Computed values

low-density non-crystalline InGaZnO4 (mass density 5.24 g/cm³), In atom (neighbours O at 2.05, 2.06, 2.06 and 2.11 Å; nearest metal Zn at 3.15 Å; 3.94 Å from the defect) at an O vacancy with one H 2.5 Å away (charge 0; as H on metal; the missing O was bonded to 1 In, 1 Ga and 1 Zn; the metals nearest to the vacant site are In at 2.0 Å, Zn at 2.2 Å, In at 2.6 Å, Ga at 3.1 Å and Zn at 3.1 Å) / HSE06 on r2SCAN geometries (remark: not checked against measurements; a learned potential made the glass; this method's Ga and In couplings were 30 to 70% too small in two measured radicals; the isotropic part lacks core polarization; this form is never the stable one in HSE06) / isotropic part of the ¹¹⁵In hyperfine tensor: 36.2 MHz / ¹¹⁵In hyperfine coupling tensor principal component (smallest in magnitude): 35.4 MHz / ¹¹⁵In hyperfine coupling tensor principal component (intermediate in magnitude): 36.1 MHz / ¹¹⁵In hyperfine coupling tensor principal component (largest in magnitude): 37.1 MHz
zinc blende Si0.5Ge0.5, vacancy–O complex (V(Si)–O(i)), atomically ordered alloy, net magnetization 0 μB/cell (q = 0), 1 μB/cell (q = -1) / DD-r2SCAN (remark: the same atoms are lower as another defect; from an extrapolated curve; such barriers missed their lab check, and real ones can be far lower) / classical barrier for electron capture at charge state 0 (configuration-coordinate diagram): 0.57 eV
AlN(10-10) (clean surface), Cl atom (in Cl3Ti; bonded to Ti, and to Al of the surface; Cl-Ti 2.49 Å, Cl-surface Al 2.27 Å) of the adsorbed product of the step TiCl4 → TiCl3* + Cl*, surface concentration Γ = 1.08 nm⁻² / PBEsol ΔSCF on r2SCAN+rVV10 geometries (remark: its lab check passed, but had no case like this; the product may have lower forms) / Cl 2p3/2 core-level binding energy (CLBE, from the surface's pre-adsorption vacuum level, aligned to one measured peak): 204.91 eV
an O vacancy in amorphous In-W-Zn oxide (In:W:Zn = 3:1:2), mean over sites, Fermi level at the conduction band minimum, against ½O2 / HSE06 (relaxed in HSE06) (remark: a learned potential made the glass; not checked against measurements; single trapped electrons weren't searched, and may be lower in hybrids) / E_f (q = +2): 3.83 eV
silicon dangling bond back-bonded to three silicon atoms near the interface of HfO2 with Si(001), 0.6 Å into the Si from interface 1, the upper (001) face of Si against HfO2, total charge 0, reaction: Si• + HCl → Si-Cl + H / r²SCAN (remark: one path at one site in one model; the bonds that change differ from those named; the released atom ends up bonded, not free; more than one step, with one saddle converged; only H's modes are counted; not checked against measurements) / ZPE correction to the forward barrier (H): -0.043 eV / zero-point energy of the transition state minus that of the reactant state, with deuterium: -0.030 eV / change in reverse barrier height due to zero-point energy, H case: -0.123 eV / ZPE correction to the reverse activation energy (D): -0.087 eV / reaction ZPE change, products minus reactants, with ¹H: 0.080 eV / zero-point energy correction to the reaction energy, with deuterium: 0.057 eV
gas-phase protolysis Ru(Me-amd)2(CO)2 + CH3OH → Ru(Me-amd)(CH3O)(CO)2 + HMe-amd, HMe-amd: N,N'-dimethylacetamidine, Me-amd: N,N'-dimethylacetamidinate / PBE0-D3(BJ)//ωB97X-D3(BJ) (remark: the same calculation in ωB97M-V missed its lab check on activation energies; the saddle lies below the separated products) / ΔH‡ (298 K, singlet path, vs. separated reactants): 28.7 kJ mol⁻¹
wurtzite gallium nitride, Ca–Mn complex (Ca(Ga)–Mn(Ga)), charge 0, spin 3/2, about Cs symmetry, nucleus: Ga with 4 N at 1.94 to 2.03 Å, 3.15 Å from the atom with the most spin / r2SCAN on HSE06 geometries / e²qQ/h for ⁶⁹Ga: 19.3 MHz / spin-up minus spin-down electron count in the atom's Voronoi cell: 0.006 electrons
α-quartz SiO2(10-10) surface with 7.6 vicinal Si-OH groups per nm², etch step (*O)2SiF2 + HF(g) + H2O(g) → (*O)SiF3 + *OH + H2O(g) (HF breaking the Si-O back bond, with H2O as the proton's relay; once the site has reacted with 1 HF), 1.31 nm² slab model / transition-state theory on rev-vdW-DF2//r2SCAN+rVV10 (remark: r2SCAN+rVV10 missed its lab check on barriers; a lower path may exist) / decadic logarithm of the barrier-crossing rate constant in s⁻¹ from the adsorbed state at 25 °C: -9.4 / decadic logarithm of the barrier-crossing rate constant in s⁻¹ from the adsorbed state at 250 °C: -0.8 / decadic logarithm of the barrier-crossing rate constant in s⁻¹ from the adsorbed state at 600 °C: 3.8
surface reaction CF3CCHC(CF3)O* → CF3CCHC(CF2)O* + F* over θ-CuAl2(101) (Al/Cu termination) / r2SCAN+rVV10//rev-vdW-DF2 (remark: not checked against measurements) / surface reaction energy ΔE, each adsorbate in its own cell: -1.49 eV
W (tungsten) in #229, free-standing (110) slab, 1.12 nm thick,, slab of 5 atomic layers, ordered F adlayer (7 atoms/nm²) on the top surface / RPBE on rescaled r2SCAN geometries (remark: this method missed its lab check on elements' work functions) / WF (avg. of top and bottom faces): 4.83 eV
the reaction SiH3CH3* → SiH2CH3* + H* on Si-terminated NbSi2(10-12) precovered with 7.8 CH3O per nm², 1.53 nm² cell / r2SCAN+rVV10//rev-vdW-DF2 (remark: the same calculation in rev-vdW-DF2 missed its lab check on clean surfaces' barriers; the surface itself rearranges; an adsorbed state may be short-lived; the layer rearranges into a higher form than its reference, and a lower one may exist; the barrier may be far too high, as the top wasn't joined to the reactant; no saddle, as the path falls straight to the products) / barrier along the proposed path, relative to the adsorbed reactant: 1.22 eV / maximum energy along the proposed path relative to the separately adsorbed products: 0.86 eV
BSG (Si30B8O72, B:Si = 4:15), one NH3 molecule, at one cell's bottleneck, in a ring of 7 Si, 1 B and 8 O atoms, centred 2.19 Å from the nearest atom of the undisturbed glass, closest contact H to O 2.04 Å / r2SCAN+rVV10 (remark: not checked against measurements; the glass is a bond-switching model; a lower path may be missing) / E_TS − E_gas for permeation (TS: highest point of the easiest path through the glass, gas: free-gas reference state): 0.83 eV / E_TS − E_min for diffusion (TS: highest point of the easiest path through the glass, min: lowest-energy site): 1.89 eV / zero-point energy correction to the permeation barrier: 0.14 eV
amorphous In-Ga oxide (In:Ga = 2:1), O atom (neighbours Ga at 1.83 Å (which has 4 O), In at 2.10 Å (6 O), In at 2.40 Å (5 O); 2.37 Å from the defect) at interstitial H (charge -1; as H on metal; nearest metals In at 1.9 Å, In at 2.0 Å, In at 2.3 Å, Ga at 3.2 Å and In at 3.3 Å) / HSE06 ΔSCF on r2SCAN geometries (remark: not checked against measurements; a learned potential made the glass; usually not the lowest form at this charge; without the cell's charged background, about 0.2 eV higher per unit of positive charge) / O 1s chemical shift in binding energy, referenced to the average of all O sites in the defect-free film: -0.76 eV
amorphous In-Ga oxide (In:Ga = 1:1), O atom (bonded to 1 In and 2 Ga; 3.90 Å from the defect) at an O vacancy holding one H (charge -1; as H on metal; the missing O was bonded to 2 In and 1 Ga; nearest metals Ga at 1.5 Å, In at 1.8 Å, In at 2.3 Å, Ga at 3.0 Å and Ga at 3.3 Å) / LAK on r2SCAN geometries (remark: such values missed their lab check; a learned potential made the glass; it may ionize in a larger cell; metals trap two of the electrons, and in HSE06 such forms are almost never as stable as charge +1) / C_Q(¹⁷O): 5.47 MHz
amorphous Al2O3 between TiN(001) electrodes with 5.2 more O per nm², Al atom (bonded to 4 O at 1.70 to 1.79 Å; bonded to the added O; 2.8 Å into the amorphous Al2O3 from the electrode's outer plane) at interstitial O (1.7 Å into the amorphous Al2O3 from the electrode's outer plane) in a stack / r2SCAN ΔSCF (remark: atoms' shifts narrowly missed their lab check; one small model of the interface; the stack has a lower, rebuilt form; includes a wider rearrangement of the stack; atoms move off their sites; the shift's zero is unsure by a few tenths of an eV; the frozen core made Al's shifts 12% off in test molecules) / Al 2p binding energy shift with respect to the average in defect-free amorphous Al2O3 at 3–5.5 Å from the metal: -1.04 eV
the aqueous cleavage of the Si-Si bond of SiHF-Si on an edge of a ten-atom cage cut from silicon and capped with H, as on a (100) face (a cluster model of silicon) by HF2⁻ with NH4⁺, 3 further explicit waters, etchant at 1 mol/L, its parts already together, associative path / ωB97M-V/C-PCM//B3LYP-D4 (remark: this method missed its lab check) / ΔG of the reactant complex vs. separated reactants (25 °C): 30.2 kJ mol⁻¹ / ΔG_TS1 referenced to the separate reactants (Si–F bond making and H transfer, T = 25 °C): 36.0 kJ mol⁻¹ / ΔG of the first intermediate (adduct) vs. separated reactants at 25 °C: 22.7 kJ mol⁻¹ / G(INT2) − G(separated reactants) at 25 °C (bond broken, new group on the center): 63.3 kJ mol⁻¹ / free energy of the third transition state (Si–O bond forming, hydrogen transfer) with respect to the isolated reactants at 25 °C: 65.8 kJ mol⁻¹ / ΔG of the product complex vs. separated reactants (25 °C): -84.8 kJ mol⁻¹